Simulation summary

Crystal, Space group, Functional, ΔEf [eV/atom], measured
BaMg2As2O8, No. 148, r²SCAN, -2.4, -
LaCs3OBr4, No. 71, r²SCAN, -2.4, -
Be3MgGe2O8, No. 143, r2SCAN+rVV10, -2.4, -
RuNiNa2As2, No. 72, r²SCAN, -0.5, -
niobium oxytrifluoride, No. 69, r2SCAN+rVV10, -3.3, -
TiBeBaO4, No. 143, r2SCAN+rVV10, -3.2, -
PdLiF2, No. 166, r²SCAN, -2.1, -
NaCl-type scandium arsenide, -, r2SCAN+rVV10, -1.6, "formation enthalpy -268 kJ/mol, or -1.39 eV/atom (298 K)"
OsLi2O4, No. 12, r²SCAN, -1.6, -
dysprosium arsenide, No. 225, r²SCAN, -1.8, "formation enthalpy -78.1 kcal/mol, or -1.69 eV/atom (NaCl structure)"
CaNi2P2, I4/mmm, r²SCAN, -0.9, -
AlReTi, No. 107, PBEsol, -0.4, -
Zn3Ni, No. 139, r²SCAN, -0.2, -
AuMnCs2As, No. 129, r2SCAN+rVV10, -0.5, -
corundum-type Ta2Mg4O9, No. 165, r²SCAN, -3.1, -
TiTaAl6, P4/mmm, r²SCAN, -0.4, -
Rh2LaP2, No. 129, r²SCAN, -1.2, -
KZnSO4F, No. 85, r²SCAN, -1.9, -
SrTl2Sb2Se5, No. 160, r²SCAN, -0.7, -
CoFeBaAs2, No. 119, r²SCAN, -0.6, -
AlBeRe3Si4, No. 8, r²SCAN, -0.5, -
bismuthyl nitrate, No. 8, r2SCAN+rVV10, -0.7, -
AgTcO4, I41/amd, r2SCAN+rVV10, -1.2, -
orthorhombic CoTe2, Pnnm, r2SCAN+rVV10, -0.2, "formation enthalpy -19.5 kcal/mol (measured at 603-723 K, corrected to 298 K with estimated heat capacity change, emf cell)"